First-principles data

## anatase TiO2 with 1 Y for Ti and 1 interstitial H in 8 formula units, lowest arrangement found, stress-free, space group P1, the ideal anatase cell's axes a ≤ b
PBEsol on r²SCAN+rVV10 geometries results
remark: not checked against measurements
⟨Z*aa⟩ of Ti: 6.01 e
site-averaged b-axis Born effective charge of titanium: 6.26 e
site-averaged BEC of Ti along c: 5.44 e
⟨Z*aa⟩ of Y: 3.71 e
site-averaged b-axis Born effective charge of yttrium: 4.24 e
site-averaged BEC of Y along c: 4.24 e

## amorphous SiO2 surface with an OH density of 4.1 nm⁻², MoO2Cl2 adsorbed on a full inhibitor layer of butyltrihydroxysilane (bound by Si(nBu)(OH)3 + H* → SiC4H11O2* + H2O; 2.8 per nm²), less one molecule per cell,, supercell area 1.45 nm², p_gas = 10 Pa
transition-state theory on r²SCAN+rVV10 results
remark: not checked against measurements; one patch of a glass that a learned potential made; the slab has a lower form; with estimated vibrations
log10 of the equilibrium fractional coverage of the molecular (non-dissociated) precursor state at 400 °C, ignoring its reactions: -6.3